{"compound": "orthorhombic AlW₂", "space_group": "Fmmm, No. 69", "system": "(001) face, 19.6 Å thick", "method": "DFT-PBEsol", "mean distance to the nearest neighbour [Å]": 2.660, "distance between the film's outermost nuclei [Å]": 17.29, "shortest distance between two atoms [Å]": 2.631}
{"compound": "trigonal HfZr₂S₆", "space_group": "P3̄m1, No. 164", "system": "(0001) face, 8.7 Å thick", "method": "SCAN", "ionization energy [eV]": 5.70}
{"compound": "C54 TiSi₂", "space_group": "Fddd, No. 70", "system": "(001) face, 6.3 Å thick", "method": "DFT-PBE", "density of states within about 0.2 eV of the Fermi level [states/eV per atom]": 0.855}
{"compound": "rhombohedral ScInN₂", "space_group": "R3̄m, No. 166", "system": "(101̄0) face, 3.8 Å thick", "method": "DFT-PBEsol", "surface energy [J/m2]": 1.79}
{"compound": "monoclinic HfTi₃Si₄", "space_group": "Pm, No. 6", "system": "substitutional W impurity at the Hf site, site fraction 1/4", "method": "DFT-PBE", "lattice constant a [Å]": 5.053, "lattice constant b [Å]": 3.674, "lattice constant c [Å]": 6.587, "mean distance from the doped site to its 7 nearest neighbours [Å]": 2.642, "change in volume per atom [%]": -1.514}
{"compound": "trigonal NiTeSe", "space_group": "P3m1, No. 156", "system": "(112̄0) face, 3.7 Å thick", "method": "DFT-PBEsol", "work function [eV]": 4.41}
{"compound": "InAlPSb", "space_group": "R3m", "system": "neutral In-on-Al antisite, 28-atom cell", "method": "DFT (LDA)", "density of states within about 0.4 eV of the Fermi level [states/eV per atom]": 0.102}
{"compound": "chalcopyrite MgSnAs₂", "space_group": "I4̄2d, No. 122", "system": "(110) face, 10.8 Å thick", "method": "PBE+D3", "electron affinity [eV]": 4.31}